DFT results

Crystal  Case  Functional  Remark  Result
polar orthorhombic (Pca21) Hf0.5Zr0.5O2 with Al on 6.25% of the cation sites, Y on 6.25% of the cation sites and compensating vacancies on 3.12% of the O sites  stress-free, one quasi-random Hf14Zr14Al2Y2O62 cell, single domain, axis 1 the long one and 3 along the polarization as counted from fluorite  DFT (LDA)  not checked against measurements; uncertain, as one strain is very soft  piezoelectric constant d33 -8.8 pm/V; piezoelectric constant d31 0.9 pm/V; piezoelectric constant d32 -0.7 pm/V; piezoelectric constant d15 -24.1 pm/V; piezoelectric constant d24 69.4 pm/V
Lu-doped wurtzite GaN with Lu on 25% of cation sites  zero stress, single Ga36Lu12N48 SQS, monodomain state  DFT-HSE06  the same calculation in r2SCAN+rVV10 missed its lab check  piezoelectric constant d33 9.3 pm/V; piezoelectric constant d31 -3.9 pm/V; piezoelectric constant d15 -3.5 pm/V; piezoelectric constant d33,f of a clamped film (along c) 5.82 pm/V
polar orthorhombic (Pca2_1) Hf0.5Zr0.5O2, Al on 3.12% of cation sites, Sc on 3.12% of cation sites, compensating O vacancies on 1.56% of O sites  fully relaxed (zero stress), one Hf15Zr15AlScO63 SQS realization, single ferroelectric domain, Voigt axes 1 ∥ long lattice vector and 3 ∥ P counted from fluorite  DFT-PBEsol  not checked against measurements  piezoelectric constant d33 -2.1 pm/V; piezoelectric constant d31 -3.3 pm/V; piezoelectric constant d32 -2.3 pm/V; piezoelectric constant d15 -2.9 pm/V; piezoelectric constant d24 9.7 pm/V; piezoelectric constant d33,f of a clamped film (along c) -3.76 pm/V
wurtzite GaN co-doped with Ca (12.5% of cation sites) and Si (12.5% of cation sites)  zero stress, single Ga36Ca6Si6N48 SQS, monodomain state  DFT-r2SCAN  the same calculation in r2SCAN+rVV10 missed its lab check  piezoelectric constant d33 3.6 pm/V; piezoelectric constant d31 -1.6 pm/V; piezoelectric constant d15 -3.7 pm/V; piezoelectric constant d33,f of a clamped film (along c) 2.51 pm/V
layer-ordered wurtzite AlN with Sc on 50% of cation sites, filling one basal plane after the next adjacent one  single-domain configuration, supercell of Al24Sc24N48, σij = 0 for all components  DFT-r2SCAN  -  piezoelectric constant d33 13.8 pm/V; piezoelectric constant d31 -5.7 pm/V; piezoelectric constant d15 -4.6 pm/V; piezoelectric constant d33,f of a clamped film (along c) 7.27 pm/V
wurtzite ZnO with Be on 4.17% of the cation sites  stress-free, one quasi-random Zn46Be2O48 cell, single domain  DFT-r2SCAN  the same calculation in r2SCAN+rVV10 missed its lab check  piezoelectric constant d33 10.8 pm/V; piezoelectric constant d31 -5.4 pm/V; piezoelectric constant d15 -12.2 pm/V; piezoelectric constant d33,f of a clamped film (along c) 5.43 pm/V
wurtzite GaN with Zr on 12.5% of the cation sites and compensating vacancies on 4.17% of the cation sites  stress-free, one quasi-random Ga40Zr6N48 cell, single domain  r2SCAN+rVV10  this method missed its lab check  piezoelectric constant d33 7.5 pm/V; piezoelectric constant d31 -2.7 pm/V; piezoelectric constant d15 -3.2 pm/V; piezoelectric constant d33,f of a clamped film (along c) 5.54 pm/V
polar Pca2₁ phase of ZrO2 with 9.38 cat.% Mg and compensating vacancies on 4.69% of O sites  fully relaxed (zero stress), one Zr29Mg3O61 SQS realization, single ferroelectric domain, Voigt axes 1 ∥ long lattice vector and 3 ∥ P counted from fluorite  DFT-HSE06  not checked against measurements; a more distorted form of the stress-free polar phase is lower; functionals disagree widely  piezoelectric constant d33 -0.3 pm/V; piezoelectric constant d33,f of a clamped film (along c) -1.11 pm/V
Y-doped wurtzite Al0.83Sc0.17N with Y on 4.17% of cation sites  zero stress, single Al38Sc8Y2N48 SQS, monodomain state  DFT-r2SCAN  the same calculation in r2SCAN+rVV10 missed its lab check  piezoelectric constant d33 10.6 pm/V; piezoelectric constant d31 -4.2 pm/V; piezoelectric constant d15 -3.0 pm/V; piezoelectric constant d33,f of a clamped film (along c) 6.88 pm/V
polar orthorhombic (Pca21) HfO2 with 50% Zr on the cation sites, the dopants filling adjacent cation planes in turn, normal to the b axis  0 GPa, relaxed Hf16Zr16O64 supercell, single domain, 1-axis on the long axis, 3-axis on the polarization vector as defined from cubic fluorite  DFT-PBEsol  not checked against measurements  piezoelectric constant d33 -2.3 pm/V; piezoelectric constant d31 -2.4 pm/V; piezoelectric constant d32 -2.4 pm/V; piezoelectric constant d15 -2.7 pm/V; piezoelectric constant d24 8.4 pm/V; piezoelectric constant d33,f of a clamped film (along c) -3.83 pm/V
wurtzite GaN co-doped with Ca (8.33% of cation sites) and Ti (8.33% of cation sites)  zero stress, single Ga40Ca4Ti4N48 SQS, monodomain state  r2SCAN+rVV10  this method missed its lab check  piezoelectric constant d33 5.2 pm/V; piezoelectric constant d31 -2.1 pm/V; piezoelectric constant d15 -3.8 pm/V; piezoelectric constant d33,f of a clamped film (along c) 3.72 pm/V
wurtzite-type GaN substituted with zinc on 12.5% of the cation sites and compensating nitrogen vacancies on 4.17% of the nitrogen sites  zero stress, single Ga42Zn6N46 SQS, monodomain state  DFT-PBEsol  the same calculation in r2SCAN+rVV10 missed its lab check  piezoelectric constant d33 3.2 pm/V; piezoelectric constant d31 -1.8 pm/V; piezoelectric constant d15 -3.9 pm/V; piezoelectric constant d33,f of a clamped film (along c) 2.29 pm/V